Computed values

Task: estimate the r2SCAN meta-GGA result for Ba4Ir3O18Sr2Ta3 (space group P-3m1).
Answer: crystallographic density Dx 8.98 g/cm^3, energy above the lowest-energy combination of other phases 24 meV/atom and cohesive energy of the solid 6.27 eV/atom

Q: What does r2SCAN meta-GGA give for Ca2Se4Ti (space group P21)?
A: The crystallographic density Dx is 3.97 g/cm^3, the energy above the lowest-energy combination of other phases is 112 meV/atom and the cohesive energy of the solid is 4.48 eV/atom.